Ga$_{8}$P$_{7}$Sb (I$\bar{4}$2m), -1.6% biaxial strain in the (001) plane
functional: r2SCAN
volume per atom: 20.8 Å³ per atom